DFT results

When a (101̄1)-oriented NbCo₆Ge₆ surface (space group P6/mmm) (11.2-Å-thick slab) is calculated with DFT-PBEsol, the nearest-neighbor distance averaged over all atoms is 2.382 Å, the z_max − z_min of the slab's atomic positions is 10.11 Å and the minimum interatomic distance is 2.262 Å.
When CdInAlO4 (space group R3m) is calculated with DFT-PBE, the mh* (harmonic average over directions) is 2.786 m0, the G_VRH is 39.13 GPa, the Hill-averaged Young's modulus is 108.0 GPa, the elastic stiffness c11 is 203.9 GPa and the elastic stiffness c12 is 109.6 GPa.
When a (112̄0)-oriented TiTaC₂ surface (space group R3̄m) (6.2-Å-thick slab) is calculated with DFT-PBE, the average DOS within approximately ±0.2 eV of the Fermi level is 0.470 states/eV per atom.
When a neutral scandium vacancy (V_Sc) in Sc₂O₂S (space group P6₃/mmc) (30-atom simulation cell, with respect to the elemental phases) is calculated with DFT-PBE (remark: doubtful: it includes the strain energy of another functional's geometry), the formation enthalpy is 10.57 eV.
We ran SCAN on a (001) film of Ta₃Ge₂Si₄ (~13 Å thick ({0001} of the parent hexagonal lattice)) and found that its average DOS within approximately ±0.2 eV of the Fermi level is 0.575 states/eV per atom.
When Sc2InGaO6 (space group R3) is calculated with DFT-PBE, the calculated widest DOS gap near the Fermi level EF is 3.333 eV and the calculated ε(lowest unoccupied) − ε(highest occupied) is 3.333 eV.
We ran DFT-PBEsol on a (001)-oriented PtNi₂ surface (space group Immm) (7.7-Å-thick slab) and found that its nearest-neighbor distance averaged over all atoms is 2.483 Å, its z_max − z_min of the slab's atomic positions is 6.169 Å and its minimum interatomic distance is 2.482 Å.
When a copper dopant on a nickel site (Cu_Ni) in CoNiGeSi (space group Pmm2) (12.5% Cu doping) is calculated with LAK (remark: doubtful: the average over energy may be far from the value at the Fermi level itself, and can even change the other way), the average DOS within approximately ±0.4 eV of the Fermi level is 0.582 states/eV per atom.